Crystal	Case	Method	Remark	Result
Ru(0001) with a (2×2) overlayer of 0.25 ML O in hcp hollow sites	HfCl4 adsorbed on a full inhibitor layer of (dimethylamino)trimethylsilane (bound by SiMe3(NMe2) → SiC3H9* + C2H6N*; 1.1 per nm²), less one molecule per cell,, lateral cell area: 1.76 nm²	transition-state theory on optB88-vdW//r2SCAN+rVV10	not checked against measurements; with estimated vibrations	activation energy of non-dissociative desorption at 250 °C (Arrhenius) 2.53 eV; log10(k_des/s⁻¹) for molecular desorption at 150 °C -12.9; log10(k_des/s⁻¹) for molecular desorption at 250 °C -7.1; log10(k_des/s⁻¹) for molecular desorption at 350 °C -3.2
amorphous SiO2 surface with an OH density of 4.1 nm⁻²	H2 adsorbed on a full inhibitor layer of butyltrihydroxysilane (bound by Si(nBu)(OH)3 + H* → SiC4H11O2* + H2O; 2.8 per nm²), lateral cell area: 1.45 nm²	transition-state theory on HSE06-D3(BJ)//r2SCAN+rVV10	r2SCAN+rVV10 missed its lab check on layers' densities and losses; one patch of a glass that a learned potential made; the slab has a lower form	activation energy of non-dissociative desorption at 250 °C (Arrhenius) 0.00 eV; log10(k_des/s⁻¹) for molecular desorption at 150 °C 12.5; log10(k_des/s⁻¹) for molecular desorption at 250 °C 12.5; log10(k_des/s⁻¹) for molecular desorption at 350 °C 12.5; log10(k_des/s⁻¹) for molecular desorption at 450 °C 12.5
bare Cu(100)	MoCl5 adsorbed on a full inhibitor layer of aniline (bound by aniline → C6H6N* + ½ H2; 3.9 per nm²), 1.01 nm² cell	transition-state theory on r2SCAN+rVV10	not checked against measurements; it binds more strongly between the inhibitors; rates may be too high at low temperature; the adsorbed precursor is ionized, so this holds only at about one per cell; with estimated vibrations	activation energy of non-dissociative desorption at 400 °C (Arrhenius) 1.13 eV; log10 of the pre-exponential for desorption of the adsorbed molecule without reaction, in s⁻¹, at 400 °C 16.8; log10(k_des/s⁻¹) for molecular desorption at 250 °C 5.9; log10(k_des/s⁻¹) for molecular desorption at 400 °C 8.4; log10(k_des/s⁻¹) for molecular desorption at 550 °C 9.9
(001)-oriented monoclinic HfO2 with an aminated surface of 3.8 NH2 bridges and 3.8 OH bridges per nm²	MoO2Cl2 adsorbed, lateral cell area: 1.06 nm²	transition-state theory on ωB97M-V//r2SCAN+rVV10	not checked against measurements; the slab has a lower form	activation energy of non-dissociative desorption at 250 °C (Arrhenius) 1.89 eV; log10(k_des/s⁻¹) for molecular desorption at 150 °C -4.6; log10(k_des/s⁻¹) for molecular desorption at 250 °C -0.2; log10(k_des/s⁻¹) for molecular desorption at 350 °C 2.7; log10(k_des/s⁻¹) for molecular desorption at 450 °C 4.7
amorphous WO3 surface bearing 4.1 OH groups per square nanometer, a model of the native oxide on W metal	tricarbonyl(trimethylenemethane)ruthenium adsorbed on a full inhibitor layer of 3-hexyne (bound by hexyne + H* → C6H11*; 2.7 per nm²), less one molecule per cell,, lateral cell area: 1.46 nm²	transition-state theory on rev-vdW-DF2//r2SCAN+rVV10	not checked against measurements; one patch of a glass that a learned potential made; with estimated vibrations	activation energy of non-dissociative desorption at 250 °C (Arrhenius) 0.48 eV; log10(k_des/s⁻¹) for molecular desorption at 150 °C 11.8; log10(k_des/s⁻¹) for molecular desorption at 250 °C 13.0
bare W(110)	WF6 adsorbed on a full inhibitor layer of bis(dimethylamino)dimethylsilane (bound by SiMe2(NMe2)2 → SiC4H12N* + C2H6N*; 1.3 per nm²), 1.48 nm² cell	transition-state theory on r2SCAN+rVV10	not checked against measurements; the inhibitors move aside, over an unknown barrier; with estimated vibrations	activation energy of non-dissociative desorption at 400 °C (Arrhenius) 1.17 eV; log10 of the pre-exponential for desorption of the adsorbed molecule without reaction, in s⁻¹, at 400 °C 17.7; log10(k_des/s⁻¹) for molecular desorption at 250 °C 6.4; log10(k_des/s⁻¹) for molecular desorption at 400 °C 9.0; log10(k_des/s⁻¹) for molecular desorption at 550 °C 10.5
amorphous MoO3 with 4.1 OH per nm² (a model of molybdenum's native oxide), carrying the product of O-H* + Ru(tmm)(CO)3 → O-Ru(CO)3(tmm·H)*	H2 adsorbed, 1.46 nm² cell	transition-state theory on rev-vdW-DF2//r2SCAN+rVV10	not checked against measurements; one patch of a glass that a learned potential made	activation energy of non-dissociative desorption at 250 °C (Arrhenius) 0.13 eV; log10(k_des/s⁻¹) for molecular desorption at 150 °C 10.9; log10(k_des/s⁻¹) for molecular desorption at 250 °C 11.2; log10(k_des/s⁻¹) for molecular desorption at 350 °C 11.4; log10(k_des/s⁻¹) for molecular desorption at 450 °C 11.5
wurtzite CoO(0001) with 5.7 bridging OH per nm² (a model of cobalt's native oxide)	tricarbonyl(trimethylenemethane)ruthenium adsorbed on a full inhibitor layer of 3-hexyne (bound by hexyne + H* → C6H11*; 2.8 per nm²), less one molecule per cell,, 1.40 nm² cell	transition-state theory on HSE06-D3(BJ)//r2SCAN+rVV10	not checked against measurements; with estimated vibrations	activation energy of non-dissociative desorption at 250 °C (Arrhenius) 0.56 eV; log10(k_des/s⁻¹) for molecular desorption at 150 °C 10.8; log10(k_des/s⁻¹) for molecular desorption at 250 °C 12.1; log10(k_des/s⁻¹) for molecular desorption at 350 °C 13.0